compound & system & functional & remark & IR intensity per cell with the field normal to the surface [km/mol] \\
\hline
low-cristobalite SiO$_{2}$(101) (single-silanol coverage: 4.9 nm⁻²) & band of the Hf-H stretch of HfH bonded to two Cl and two O (one mode per cell) at the reacting site after the step O-HfCl3* + H2 → O-HfHCl2* + HCl (earlier: HfCl4 binds at O-H and loses Cl as HCl), A$_{cell}$ = 1.6 nm² & HSE06-D3(BJ) & not checked against measurements; the product may have lower forms & 1.2 \\